Computed values

| Formula | System | Method | Remark | Oxygen-17 quadrupolar coupling C_Q [MHz] | EFG asymmetry parameter η |
|---|---|---|---|---|---|
| InGaZnO4 in a low-density amorphous state at 5.53 g/cm³ | O atom (bonded to 1 In, 1 Ga and 2 Zn; 2.95 Å from the defect) at an O vacancy holding two H (charge +2; as one H on metal and a hydroxyl; the missing O was bonded to 4 In; nearest metals In at 2.3 Å, In at 2.3 Å, In at 2.3 Å, In at 2.6 Å and Ga at 3.6 Å) | DFT (r2SCAN) | such values missed their lab check; a learned potential made the glass | 3.95 | 0.26 |